DFT results

Formula & Symmetry & Case & Functional & Remark & Result \\
\hline
Ba2TlNbO6 & R-3 & - & HSE06 hybrid DFT & - & m$_e$* 0.35 m₀ \\
L12 FePd3 & Pm-3m & -2.4% uniaxial strain along [110], other dimensions held & HISS & - & σ$_{uniaxial}$ (tensile > 0) -7.585 GPa \\
Nb$_7$Ni & No. 166 & -1% uniaxial deformation along [11$\bar{2}$0] & PET-OMat-S (machine-learned potential) & - & cell volume per atom 17.4 Å3/atom \\
Zr$_4$GaSi & No. 97 & external pressure of 3 GPa & HSE12 & - & computed VBM–CBM gap 0.00 eV \\
chromium titanium aluminium carbide (TiCr$_2$AlC$_2$) & No. 194 & external pressure of 10 GPa & DFT (PBEsol) & - & DOS near E$_F$ (about ±0.4 eV) 0.686 states/eV per atom; DOS spin polarization near E$_F$ 3.33 %; largest local magnetic moment (spin contribution) 0.179 μ_B \\
CdGaBiTe & No. 160 & - & PET-OMAD-S (machine-learned potential) & - & isotropic shear modulus μ (Hill approximation) 16.36 GPa; modulus of elasticity (Hill average) 43.21 GPa; second-order elastic constant C$_{11}$ 64.61 GPa; second-order elastic constant C$_{12}$ 28.45 GPa; second-order elastic constant C$_{13}$ 25.72 GPa; second-order elastic constant C$_{33}$ 73.25 GPa \\
OsReO$_6$ & - & two-dimensional (2D) nanosheet & r²SCAN+rVV10 & doubtful & work function Φ 6.03 eV \\
Mo$_3$Ag & No. 223 & - & SCAN+rVV10 & doubtful: it includes the strain energy of another functional's geometry & E$_f$ 0.43 eV per atom \\
BaMg$_2$Pd & No. 63 & - & HSE06 hybrid DFT & - & computed VBM–CBM gap 0.00 eV \\
Rb$_2$AuTlF$_6$ & No. 225 & - & WC & - & computed VBM–CBM gap 0.00 eV \\
C$_4$H$_{12}$CuN$_2$O$_4$ & No. 14 & external pressure of 2 GPa & r2SCAN meta-GGA & - & m$_e$* 4.38 m₀ \\
Mg$_2$Hg$_2$ZnTe$_5$ & No. 119 & (001) in-plane biaxial strain of +2% & r2SCAN meta-GGA & - & hole effective mass (harmonic mean over directions) 0.238 m₀; ΔE vs. the undeformed cell 3.377 meV/atom; mean biaxial stress (tension positive) 0.808 GPa \\
HfCrAl$_6$ & No. 123 & parallel spin alignment & HSE06 hybrid DFT & - & net magnetic moment μ 0.33 μB per atom \\
HfTiCr$_4$ & No. 51 & [100] axis strained by -4.5%, remaining dimensions unchanged & r2SCAN meta-GGA & - & DOS near E$_F$ (about ±0.4 eV) 0.612 states/eV per atom; ΔE vs. the undeformed cell 28.83 meV/atom; σ$_{uniaxial}$ (tensile > 0) -15.06 GPa \\
TaWCo$_3$Ni$_3$ & No. 38 & - & HSE06 hybrid DFT & - & E$_f$ 0.15 eV per atom \\
Na4In4As3P & P1 & - & HSE06 hybrid DFT & - & computed minimum direct band gap 0.992 eV \\
Ag2AlGaTe4 & I-4 & - & DFT (PBEsol) & - & computed VBM–CBM gap 0.65 eV \\
diiron silicide (Fe$_2$Si) & No. 164 & ferromagnetic (11$\bar{2}$0) planes stacked antiferromagnetically & DFT (PBEsol) & - & cell volume per atom 10.4 Å3/atom \\
RbMnBiCl$_6$ & No. 149 & - & TASK & doubtful & m$_e$* 2.19 m₀ \\
MgZn4STe4 & I-4m2 & +1.5% uniaxial strain along [110] & HSE06 hybrid DFT & - & computed minimum direct band gap 2.189 eV; ΔE vs. the undeformed cell 0.780 meV/atom; σ$_{uniaxial}$ (tensile > 0) 0.627 GPa \\
NbAu & No. 123 & (001) in-plane biaxial strain of +2% & r2SCAN meta-GGA & - & cell volume per atom 17.7 Å3/atom \\
Ta$_2$NbGe$_2$ & No. 127 & - & DFT (PBEsol) & - & second-order elastic constant C$_{33}$ 293.9 GPa; second-order elastic constant C$_{44}$ 132.6 GPa; Poisson's ratio (Voigt–Reuss–Hill average) 0.285; polycrystalline longitudinal sound velocity 5.231 km/s; transverse sound velocity v$_t$ of the polycrystalline aggregate 2.866 km/s; Debye temperature (elastic) 375.1 K \\
La$_2$SnN$_2$Se$_2$ & No. 139 & - & DFT (PBEsol) & - & m$_e$* 0.12 m₀ \\
TaMoRh8 & Cmmm & +1% biaxial strain in the (001) plane & PET-OMat-S (machine-learned potential) & - & ΔE vs. the undeformed cell 3.056 meV/atom; mean biaxial stress (tension positive) 3.278 GPa \\